the reaction Rh(EtCp)(chd)* → Rh(cyclo[CH2CHCHCHCHCH])(EtCp)* + H* on Rh(111) precovered with 1.3 (EtCp) per nm² (1.57 nm² cell, chd: 1,3-cyclohexadiene) was studied in RPBE//rev-vdW-DF2, where its transition-state destabilization relative to the clean surface, both energies referenced to the gas (positive = less stable) equals 0.48 eV. Within r2SCAN, a Ga atom (bonded to 4 O; 3.30 Å from the defect) at interstitial H (charge +1; as a hydroxyl; nearest metals Ga at 2.4 Å, Ga at 2.6 Å, Ga at 2.9 Å, Ga at 2.9 Å and In at 3.1 Å) in non-crystalline In-Ga oxide of metal composition In:Ga = 1:5 (remark: such values missed their lab check; a learned potential made the glass; includes a lasting rearrangement of the glass) is found to have a ⁷¹Ga quadrupole coupling C_Q (eQV_zz/h) of 33.1 MHz and an electric-field-gradient (EFG) asymmetry η of 0.36. Within PBEsol on r²SCAN+rVV10 geometries, an isolated slab with 6 metal-atom layers built from bulk P42/nmc ZrO2 in the (101) orientation (hkl for a, b, c = 3.6, 3.6, 5.2 Å, (1×2) lateral supercell, no adsorbates, 2 Al_Zr and 1 V_O in each 91 Å² surface cell, dopants mid-film) (remark: not checked against measurements) is found to have a dissolution energy of α-Al₂O₃ in the host, with monoclinic ZrO2 expelled of 0.891 eV per Al and an absolute value of the change in the vacuum potential jump on dopant incorporation of 0.24 eV. In2O3 (Ia-3) doped with boron to 9.5×10²⁰ cm⁻³ (3.12% of the indium sites) (periodic array of neutral dopants, site beside 6 O, at the undoped r2SCAN lattice, second-lowest competing form, moved to the site beside 6 O, site symmetry 1) was studied in r2SCAN (remark: not checked against measurements), where its ΔE with respect to the energetically preferred structure of site symmetry 1 equals 0.45 eV, its mean NN distance d_NN of B equals 2.299 Å, its smallest interatomic separation between B and its nearest neighbors (NN) equals 1.382 Å, its longest first-neighbour distance around the boron atom equals 3.267 Å and its distance of B from the ideal lattice position equals 1.13 Å.